DFT results

Formula	System	Functional	Remark	Result
a-In-Zn-O (cation ratio In:Zn = 1:5)	hydroxyl's O at interstitial H (charge +1)	LAK on r2SCAN geometries	such values missed their lab check; a learned potential made the glass; some sites include a lasting rearrangement of the glass	absolute value of C_Q(¹⁷O), averaged over 27 sites 5.11 MHz; minimum magnitude of the ¹⁷O quadrupolar coupling constant C_Q over 27 sites 2.94 MHz; ¹⁷O C_Q magnitude (max of 27 sites) 7.59 MHz; 1σ spread in the magnitude of C_Q(¹⁷O) across 27 sites 1.38 MHz; average magnitude of C_Q = e²qQ/h for ¹⁷O over the 6 sites with a bonding environment of 1 In and 2 Zn 4.78 MHz; ¹⁷O quadrupole coupling constant magnitude C_Q averaged over the 19 sites where the ¹⁷O bonds to 3 Zn 5.24 MHz
amorphous In-Ga oxide (In:Ga = 2:1)	hydroxyl's O at interstitial H (charge -1; with two electrons trapped on metals)	r2SCAN meta-GGA	such values missed their lab check; a learned potential made the glass; most sites may ionize in a larger cell; some sites aren't minima in HSE06; some sites include a lasting rearrangement of the glass; most sites are probably less stable than at charge +1	¹⁷O quadrupole coupling constant magnitude C_Q averaged over the 14 sites where the ¹⁷O bonds to 3 In 4.89 MHz; average magnitude of C_Q = e²qQ/h for ¹⁷O over the 4 sites with a bonding environment of 1 In and 1 Ga 5.80 MHz
low-density amorphous structure of InGaZnO₄ at 5.24 grams per cubic centimetre	hydroxyl's O at interstitial H (charge -1; with two electrons trapped on metals)	LAK on r2SCAN geometries	such values missed their lab check; a learned potential made the glass; some sites may ionize in a larger cell; some sites aren't minima in HSE06; most sites include a lasting rearrangement of the glass; most sites are probably less stable than at charge +1	absolute value of C_Q(¹⁷O), averaged over 34 sites 6.30 MHz; minimum magnitude of the ¹⁷O quadrupolar coupling constant C_Q over 34 sites 4.29 MHz; ¹⁷O C_Q magnitude (max of 34 sites) 7.51 MHz; 1σ spread in the magnitude of C_Q(¹⁷O) across 34 sites 0.89 MHz
amorphous phase of In-Ga-Zn-O with 2:1:1 cation stoichiometry	O atom (of those within 4 Å) whose 1s level changes most at an O vacancy (charge +2)	LAK on r2SCAN geometries	such values missed their lab check; a learned potential made the glass; some sites aren't minima in HSE06; some sites include a lasting rearrangement of the glass	absolute value of C_Q(¹⁷O), averaged over 34 sites 3.28 MHz; minimum magnitude of the ¹⁷O quadrupolar coupling constant C_Q over 34 sites 0.49 MHz; ¹⁷O C_Q magnitude (max of 34 sites) 5.99 MHz; 1σ spread in the magnitude of C_Q(¹⁷O) across 34 sites 1.32 MHz; average magnitude of C_Q = e²qQ/h for ¹⁷O over the 4 sites with a bonding environment of 2 In and 1 Ga 4.76 MHz; site-averaged ¹⁷O quadrupolar coupling magnitude abs(C_Q) over 4 sites bonded to 2 In, 1 Ga and 1 Zn 2.75 MHz
amorphous In-Ga-Zn oxide (In:Ga:Zn = 5:1:6)	O atom (of those within 4 Å) whose 1s level changes most at an O vacancy (charge +2)	HSE06 on r2SCAN geometries	such values missed their lab check; a learned potential made the glass; some sites aren't minima in HSE06; some sites include a lasting rearrangement of the glass	site-averaged ¹⁷O quadrupolar coupling magnitude abs(C_Q) over 5 sites bonded to 1 In, 1 Ga and 2 Zn 2.89 MHz; average magnitude of C_Q = e²qQ/h for ¹⁷O over the 5 sites with a bonding environment of 1 In and 3 Zn 2.38 MHz
amorphous phase of In-Ga-Zn-O with 2:3:1 cation stoichiometry	O atom (of those within 4 Å) whose 1s level changes most at an O vacancy holding one H (charge -1; with two electrons trapped on metals)	r2SCAN meta-GGA	such values missed their lab check; a learned potential made the glass; some sites may ionize in a larger cell; some sites aren't minima in HSE06; some sites include a lasting rearrangement of the glass; most sites are probably less stable than at charge +1	absolute value of C_Q(¹⁷O), averaged over 30 sites 4.02 MHz; minimum magnitude of the ¹⁷O quadrupolar coupling constant C_Q over 30 sites 2.23 MHz; ¹⁷O C_Q magnitude (max of 30 sites) 6.98 MHz; 1σ spread in the magnitude of C_Q(¹⁷O) across 30 sites 1.33 MHz; average magnitude of C_Q = e²qQ/h for ¹⁷O over the 4 sites with a bonding environment of 2 In and 1 Ga 5.12 MHz; average magnitude of C_Q = e²qQ/h for ¹⁷O over the 3 sites with a bonding environment of 2 In and 2 Ga 2.82 MHz
amorphous Ga-Zn oxide (Ga:Zn = 1:5)	O atom (of those within 4 Å) whose 1s level changes most at an O vacancy holding one H (charge +1)	HSE06 on r2SCAN geometries	such values missed their lab check; a learned potential made the glass; some sites include a lasting rearrangement of the glass	absolute value of C_Q(¹⁷O), averaged over 22 sites 4.07 MHz; minimum magnitude of the ¹⁷O quadrupolar coupling constant C_Q over 22 sites 1.77 MHz; ¹⁷O C_Q magnitude (max of 22 sites) 6.31 MHz; 1σ spread in the magnitude of C_Q(¹⁷O) across 22 sites 1.30 MHz; average magnitude of C_Q = e²qQ/h for ¹⁷O over the 7 sites with a bonding environment of 1 Ga and 2 Zn 5.25 MHz; average magnitude of C_Q = e²qQ/h for ¹⁷O over the 7 sites with a bonding environment of 1 Ga and 3 Zn 2.97 MHz
amorphous phase of In-Ga-Zn-O with 1:2:1 cation stoichiometry	hydroxyl's O at interstitial H (charge +1)	r2SCAN meta-GGA	such values missed their lab check; a learned potential made the glass; some sites include a lasting rearrangement of the glass	average magnitude of C_Q = e²qQ/h for ¹⁷O over the 3 sites with a bonding environment of 2 In and 1 Zn 5.95 MHz; average magnitude of C_Q = e²qQ/h for ¹⁷O over the 5 sites with a bonding environment of 1 In and 1 Ga 5.81 MHz; site-averaged ¹⁷O quadrupolar coupling magnitude abs(C_Q) over 3 sites bonded to 1 In, 1 Ga and 1 Zn 5.26 MHz
a-In-Zn-O (cation ratio In:Zn = 2:1)	hydroxyl's O at interstitial H (charge +1)	LAK on r2SCAN geometries	such values missed their lab check; a learned potential made the glass; some sites aren't minima in HSE06; some sites include a lasting rearrangement of the glass	¹⁷O quadrupole coupling constant magnitude C_Q averaged over the 10 sites where the ¹⁷O bonds to 3 In 5.73 MHz; average magnitude of C_Q = e²qQ/h for ¹⁷O over the 3 sites with a bonding environment of 1 In and 1 Zn 6.16 MHz; average magnitude of C_Q = e²qQ/h for ¹⁷O over the 4 sites with a bonding environment of 1 In and 2 Zn 5.31 MHz
amorphous In-Zn oxide (In:Zn = 1:1)	O atom (of those within 4 Å) whose 1s level changes most at an O vacancy (charge +2)	LAK on r2SCAN geometries	such values missed their lab check; a learned potential made the glass; some sites aren't minima in HSE06; some sites include a lasting rearrangement of the glass	average magnitude of C_Q = e²qQ/h for ¹⁷O over the 8 sites with a bonding environment of 3 In and 1 Zn 2.29 MHz; average magnitude of C_Q = e²qQ/h for ¹⁷O over the 6 sites with a bonding environment of 1 In and 3 Zn 2.64 MHz
amorphous phase of In-Ga-Zn-O with 1:4:1 cation stoichiometry	hydroxyl's O at interstitial H (charge +1)	HSE06 on r2SCAN geometries	such values missed their lab check; a learned potential made the glass; some sites include a lasting rearrangement of the glass	average magnitude of C_Q = e²qQ/h for ¹⁷O over the 6 sites with a bonding environment of 1 In and 1 Ga 7.14 MHz; average magnitude of C_Q = e²qQ/h for ¹⁷O over the 3 sites with a bonding environment of 1 In and 2 Ga 3.88 MHz; site-averaged ¹⁷O quadrupolar coupling magnitude abs(C_Q) over 4 sites bonded to 1 In, 1 Ga and 1 Zn 5.29 MHz
amorphous phase of In-Ga-Zn-O with 10:1:1 cation stoichiometry	hydroxyl's O at interstitial H (charge -1; with two electrons trapped on metals)	r2SCAN meta-GGA	such values missed their lab check; a learned potential made the glass; most sites may ionize in a larger cell; some sites aren't minima in HSE06; most sites include a lasting rearrangement of the glass; most sites are probably less stable than at charge +1	average magnitude of C_Q = e²qQ/h for ¹⁷O over the 8 sites with a bonding environment of 2 In and 1 Zn 5.46 MHz; ¹⁷O quadrupole coupling constant magnitude C_Q averaged over the 10 sites where the ¹⁷O bonds to 3 In 5.41 MHz